First-principles data

Within linear response in LDA, cubic Co$_{2}$BeSi (Fm$\bar{3}$m) is found to have a max. Stoner factor of 0.64.